We ran r2SCAN+rVV10 shifted to the HSE06 gap on Tl$_2$CdSiSe$_4$ (I-42m, tetragonal) and found that its computed absorption edge offset above E$_g$ is 0.81 eV, its direct optical absorption onset E$_{onset}$ at 10 μm⁻¹ is 2.59 eV, its absorption coefficient at 589 nm from direct transitions is 1.7 per μm and its photovoltaic efficiency limit of a 0.5 μm film from direct optical transitions is 12.8 %. We ran r2SCAN+rVV10 on K$_2$ScNpSe$_4$ (P2/m, monoclinic) and found that its magnetization is 0.21 T. We ran r²SCAN on ScRhPdZn (F-43m, cubic) and found that its L* value is 77, its CIELAB a* is 1, its yellowness (b*) is 7 and its CIE 1976 a,b chroma is 7. We ran r2SCAN+rVV10 on La$_3$SnO (Cmmm, orthorhombic) and found that its average Bader volume of La is 25.5 Å^3, its average Bader volume of Sn is 41.1 Å^3 and its average Bader volume of O is 12.4 Å^3. We ran r2SCAN+rVV10 on Ni3IrTe8 (C2/m) and found that its L* value is 81, its CIELAB a* is 0.00, its yellowness (b*) is 6 and its CIE 1976 a,b chroma is 6. When K3Y2SbTe6 (C2/m) is calculated with r2SCAN+rVV10 shifted to the HSE06 gap, the RI (λ = 589 nm, ⊥ ab plane) is 2.89, the refractive index n$_b$ at 589 nm is 3.46 and the real part of the refractive index for E ∥ a at 589 nm is 3.46. We ran HSE on Ni$_3$PtO$_2$(BO$_3$)$_2$ (C2/m, monoclinic) and found that its largest sphere-integrated Ni moment magnitude is 1.73 Bohr magnetons. We ran r2SCAN+U+rVV10 shifted to the HSE06 gap on MgCo5MnO12 (P1) and found that its RI (λ = 589 nm, ⊥ ab plane) is 2.39, its RI (λ = 589 nm, close to the ac-plane normal) is 3.07 and its real part of the refractive index for E ∥ a at 589 nm is 3.09.